Computed values

HISS gives a Ge dangling bond (backed by two Ge and one O) with P in place of the Ge near the interface of SiO2 on Ge(001) (0.6 Å into the Ge from interface 1) (remark: one site in one model; shallow levels aren't counted) a stable charge across the gap of Ge of 0.00 e.
r2SCAN meta-GGA predicts that Si substituting for Ru at the coincidence interface of RuAl(110) with Si-terminated 3C-SiC(111) (one solute atom per 1.64 nm², matched at 13:20 surface cells, rotated by 16.1°, SiC strained by 0.8% and -1.3%) (remark: this method missed its lab check; an idealized interface, with no sites tried inside the SiC; the host has moments that may be an artifact) has a Rice-Wang change in the work of separation per solute atom (negative if embrittling) (solute on the RuAl fracture surface) of -0.78 eV and a change in the work of separation per area (solute on the RuAl fracture surface) of -0.08 J/m².
HSE06-D3//r2SCAN+rVV10 gives AlMe3 adsorbed on dried amorphous SiO2, with strained, exposed Si and 1.4 free OH per nm² (coverage 0.69 per nm², intact) (remark: the same calculation in r2SCAN+rVV10 missed its lab check; partly dissociated, with a bond stretched by over 18%; one small patch, and a learned potential made the glass; the surface is metastable, as it has a lower form; at best metastable, as a reacted form is lower in r2SCAN+rVV10) an adsorption energy (against half a free Al2Me6 molecule) of -1.00 eV.
LAK on r2SCAN geometries predicts that an O atom (bonded to 2 In and 2 Zn; 2.91 Å from the defect) at an O vacancy holding two H (charge 0; as two H on metals; the missing O was bonded to 1 In and 3 Zn; nearest metals Zn at 1.9 Å, Zn at 1.9 Å, In at 2.1 Å, Zn at 2.2 Å and In at 3.6 Å) in amorphous In-Ga-Zn oxide (In:Ga:Zn = 5:1:6) (remark: such values missed their lab check; a learned potential made the glass) has a quadrupole coupling C_Q of ¹⁷O of 1.71 MHz.